At the vdW-DF-cx level, Cu<sub>2</sub>PtSc<sub>2</sub> (No. 139) (remark: doubtful: it includes the strain energy of another functional's geometry) shows an E<sub>form</sub> of -0.66 eV atom⁻¹. According to HSE06, K<sub>2</sub>SeCl<sub>4</sub>I<sub>2</sub> (No. 139) (remark: doubtful: it includes the strain energy of another functional's geometry) has an E<sub>form</sub> of -0.97 eV atom⁻¹. According to PBEsol, BiSnCu<sub>2</sub>Au<sub>2</sub> (No. 63) has an E<sub>form</sub> of -0.05 eV atom⁻¹. According to SevenNet-l3i5 (machine-learned potential), Pb<sub>2</sub>Hf<sub>3</sub> (No. 127) has an E<sub>form</sub> of 0.09 eV atom⁻¹. According to LDA, MnMoVGe (No. 216) (remark: not the ground state; doubtful) has an E<sub>form</sub> of -0.10 eV atom⁻¹. At the r2SCAN level, Sn<sub>3</sub>Te<sub>4</sub> (No. 12) (remark: doubtful) shows an E<sub>form</sub> of -0.23 eV atom⁻¹. According to SevenNet-l3i5+D3(BJ) (machine-learned potential), Y<sub>2</sub>Sr<sub>2</sub>O<sub>5</sub> (No. 123) has an E<sub>form</sub> of -3.07 eV atom⁻¹. According to PET-OMat-S (machine-learned potential), Ag<sub>4</sub>Ni (No. 139) has an E<sub>form</sub> of 0.11 eV atom⁻¹.